Computed values

With r2SCAN, we obtain for orthorhombic CdInO₄Sc [Imma] (remark: doubtful) a directional harmonic mean hole mass ⟨1/m_h*⟩⁻¹ of 2.568 m_0.
With r2SCAN, we obtain for orthorhombic Lu₂S₂Te [Immm] a directional harmonic mean hole mass ⟨1/m_h*⟩⁻¹ of 0.333 m_0.
With PBEsol, we obtain for CsRb3Sr2Ca2As4 [Fmm2] a directional harmonic mean hole mass ⟨1/m_h*⟩⁻¹ of 0.830 m_0, a shear modulus (VRH average) of 9.29 GPa, an aggregate Young's modulus Y (VRH) of 24.24 GPa, a largest normal-mode wavenumber at the simulation cell's Brillouin-zone center of 203.6 cm⁻¹, an enthalpy of mixing ΔH_mix from the P4̄m2 end members Rb₂SrCaAs₂ and Cs₂SrCaAs₂ of 1.156 meV per atom and a Poisson's ratio ν_H in the Hill approximation of 0.305.
With EV93, we obtain for monoclinic CsK₃Se₄Zn₂ [Cm] (remark: doubtful) a directional harmonic mean hole mass ⟨1/m_h*⟩⁻¹ of 1.824 m_0.
With r2SCAN, we obtain for tetragonal AsF₅Tl₂ [I4mm] a directional harmonic mean hole mass ⟨1/m_h*⟩⁻¹ of 4.189 m_0.
Calculations on orthorhombic CaGa₂O₄ [Cmcm] with LDA yield a directional harmonic mean hole mass ⟨1/m_h*⟩⁻¹ of 1.153 m_0.
Calculations on CaZnTa2N2O4 [I-42m] with r2SCAN yield a directional harmonic mean hole mass ⟨1/m_h*⟩⁻¹ of 0.412 m_0 and a largest normal-mode wavenumber at the simulation cell's Brillouin-zone center of 960.1 cm⁻¹.
Calculations on tetragonal BGa₃P₄ [P4̄m2] with MS0 yield a directional harmonic mean hole mass ⟨1/m_h*⟩⁻¹ of 0.267 m_0.
Calculations on orthorhombic InS₃Sb [Cmc2₁] with MS1 yield a directional harmonic mean hole mass ⟨1/m_h*⟩⁻¹ of 0.573 m_0.
Calculations on trigonal AcO₆ScTe [P312] with r2SCAN yield a directional harmonic mean hole mass ⟨1/m_h*⟩⁻¹ of 1.651 m_0.
With PBEsol, we obtain for Li3TaSSe3 [R3m] (remark: doubtful) a directional harmonic mean hole mass ⟨1/m_h*⟩⁻¹ of 1.613 m_0.
Calculations on monoclinic Cu₂S₃SiTeZn [Cm] with TASK (remark: doubtful) yield a directional harmonic mean hole mass ⟨1/m_h*⟩⁻¹ of 0.832 m_0.